Calculated properties

monoclinic CdHg2Te3 [C2, No. 5], +1.5% axial strain in the [100] direction | HSE06@PBE | calculated smallest direct gap 1.357 eV
tetragonal Ba3SnHf2O9 [P4/mmm, No. 123] | DFT-PBEsol | calculated smallest direct gap 2.924 eV
trigonal Al4PAs2Sb [P3m1, No. 156], at the lattice parameters of Ga4PAs2Sb | DFT-r2SCAN | calculated smallest direct gap 1.008 eV
cubic Sr2HfSnO6 [Fm-3m, No. 225] | PBE0@PBE | calculated smallest direct gap 6.204 eV
HfS2, sheet | HSE06@PBE | calculated smallest direct gap 3.184 eV
trigonal HgZnS2 [P3m1, No. 156] | DFT-PBEsol | calculated smallest direct gap 0.246 eV
rhombohedral NaYbS2 [R-3m, No. 166], -2% axial strain in the [0001] direction | DFT-HSE06 (remark: 4f levels left out) | calculated smallest direct gap 4.297 eV
tetragonal Cs2Ge2Cl3Br3 [P-4m2, No. 115] | DFT-HSE06 | calculated smallest direct gap 1.385 eV
In2SeS, ultrathin sheet, under an in-plane biaxial strain of +1.2% | HSE06@PBE | calculated smallest direct gap 2.406 eV
rhombohedral Ga3Al2As4Sb [R3m, No. 160] | DFT-HSE06 | calculated smallest direct gap 0.634 eV
wurtzite LiF, (11-20) biaxial strain, ε∥ = +2%, ε⊥ = 0 | GW (G0W0@PBE) | calculated smallest direct gap 11.82 eV [measured: unstrained LiF (Fm-3m): band gap 13.6 eV (direct, at zone centre)]
rhombohedral K4PtPdF12 [R-3m, No. 166] | DFT-PBEsol | calculated smallest direct gap 1.601 eV
Ba3Sn2 [P43212], -1.5% uniaxial strain along [001] | HSE06@PBE | calculated smallest direct gap 0.998 eV
hexagonal MoSSe [P-6m2, No. 187], +1.6% (0001) biaxial strain | GLLB-SC | calculated smallest direct gap 0.813 eV
orthorhombic Ta2NbPO10 [Pmm2, No. 25] | DFT-HSE06 | calculated smallest direct gap 2.322 eV
rhombohedral InGa2AlO6 [R3, No. 146], -4.5% axial strain in the [1-100] direction | PBE+D4 | calculated smallest direct gap 2.499 eV
ScSbSeTe2, ultrathin sheet, under an in-plane biaxial strain of +4% | DFT-HSE06 | calculated smallest direct gap 1.496 eV
tetragonal CdPbO2 [P4mm, No. 99], at 3 GPa | GLLB-SC | calculated smallest direct gap 3.193 eV
monoclinic Hf3TiS8 [P2/m, No. 10], +1.5% (001) biaxial strain | PBE+D3(BJ) | calculated smallest direct gap 0.348 eV
cubic Sc3InN4 [Pm-3m, No. 221], -1.6% (001) biaxial strain | DFT-PBE | calculated smallest direct gap 0.676 eV
cubic PbTiO3 [Pm-3m, No. 221], at the lattice parameters of PbSnO3 | GW (G0W0@LDA) | calculated smallest direct gap 2.732 eV
SnI2, ultrathin sheet, at the lattice parameters of PbI2 | DFT (LDA) | calculated smallest direct gap 2.298 eV
orthorhombic BaBr2 | DFT-PBE | calculated smallest direct gap 4.418 eV
cubic Al4Sb3P [P-43m, No. 215], +2% axial strain in the [111] direction | WC | calculated smallest direct gap 0.851 eV